crystal, space group, case, theory, result
Ca1 F2 Na2 O1, P4/mmm, +1% uniaxial strain along [001], PET-MAD-S 1.6+D3(BJ) (machine-learned potential), "energy relative to the unstrained cell 0.809 meV/atom; uniaxial stress, positive in tension 1.593 GPa"
TiTaC2 (titanium tantalum carbide), R3m, "+2% biaxial strain in the (0001) plane, other dimensions held", PET-MAD-S 1.6 (machine-learned potential), "energy relative to the unstrained cell 14.54 meV/atom; mean in-plane stress, positive in tension 8.147 GPa"
Pd2InAl3, Fmm2, +1% biaxial strain in the (100) plane, MACE-MPA-0 (machine-learned potential), "energy relative to the unstrained cell 2.102 meV/atom; mean in-plane stress, positive in tension 1.930 GPa"
Ga1 In3 S1 Se3, P3m1, +2% biaxial strain in the (0001) plane, MACE-MPA-0+D3(BJ) (machine-learned potential), "energy relative to the unstrained cell 6.490 meV/atom; mean in-plane stress, positive in tension 1.765 GPa"
In4 S1 Se3, -, "nanosheet, +1.6% biaxial strain in its plane", PET-OMat-S+D3(BJ) (machine-learned potential), "energy relative to the unstrained cell 3.660 meV/atom; mean in-plane stress, positive in tension 1.025 N/m"
PtSe2 (platinum selenide), -, "nanosheet, +2.4% uniaxial strain in its plane, at right angles to a shortest lattice vector", PBE, "energy relative to the unstrained cell 4.531 meV/atom; uniaxial stress, positive in tension 1.577 N/m"
InGa2AlO6, R3, -1.5% biaxial strain in the (0001) plane, PBEsol, "energy relative to the unstrained cell 6.625 meV/atom; mean in-plane stress, positive in tension -6.800 GPa"
Fe2Si3 (iron silicide), P-4c2, "+2.25% biaxial strain in the (001) plane, other dimensions held", PET-OMAD-S (machine-learned potential), "energy relative to the unstrained cell 17.26 meV/atom; mean in-plane stress, positive in tension 9.998 GPa"
demicheleite-(Cl) (BiSCl), -, -1.5% biaxial strain in the (001) plane, PET-OMat-S+D3(BJ) (machine-learned potential), "energy relative to the unstrained cell 1.204 meV/atom; mean in-plane stress, positive in tension -0.520 GPa"
LiAlSn2O6 (lithium aluminum tin oxide), R3, -1.2% biaxial strain in the (0001) plane, PBEsol, "energy relative to the unstrained cell 3.678 meV/atom; mean in-plane stress, positive in tension -4.339 GPa"
Mo4 S7 Se1, Cm, +1.5% uniaxial strain along [010], PBE+D3(BJ), "energy relative to the unstrained cell 2.330 meV/atom; uniaxial stress, positive in tension 2.970 GPa"
Ge1 O6 Sn1 Zn2, R3, -3% biaxial strain in the (10-10) plane, SevenNet-0 (machine-learned potential), "energy relative to the unstrained cell 17.91 meV/atom; mean in-plane stress, positive in tension -8.980 GPa"